Calculated properties

1. hydrogen-terminated germanium (110) with one Ge-H bond per top-layer atom, etch step (*Ge)(*GeH)2GeH + H(g) → Ge-H-Ge, with the radical bridging the two atoms whose bond has parted (H• breaking the Ge-Ge chain bond), in-plane cell area of 1.36 nm²: RPBE//r²SCAN+rVV10 (remark: not checked against measurements; the product isn't quite the equation's) E(product) − E(separated reactants) at the best site found -0.46 eV
2. HfZrO4 (Pc), C-Ti pair (C_O–Ti_Hf), polar orthorhombic phase, Hf and Zr in alternate (001) planes, charge +1, spin 1/2, on the O site with 2 Hf and 1 Zr at a mean 2.11 Å, about C1 symmetry, nucleus: Zr with 6 O at 2.03 to 2.28 Å and 1 C at 2.59 Å, 2.59 Å from the atom with the most spin: HSE06 (remark: this charge is never the stable one) spin-up minus spin-down electron count in the atom's Voronoi cell 0.087 electrons, s contribution to the site's PAW-sphere spin magnetisation 0.015 electrons, spin-up minus spin-down p occupation in the atom's PAW sphere 0.005 electrons, Nd↑ − Nd↓ in the atom's PAW sphere 0.045 electrons, Nf↑ − Nf↓ in the atom's PAW sphere 0.001 electrons